DFT results

| Compound | Symmetry | System | Functional | D(E) averaged from about 0.2 eV below to about 0.2 eV above EF [states/eV per atom] |
|---|---|---|---|---|
| α-NaHg | - | (001) facet, 5.1 Å film | DFT (LDA) | 0.386 |
| orthorhombic Ti₃GeC | Cmcm, No. 63 | (110) facet, 12.1 Å film | HSEsol | 0.493 |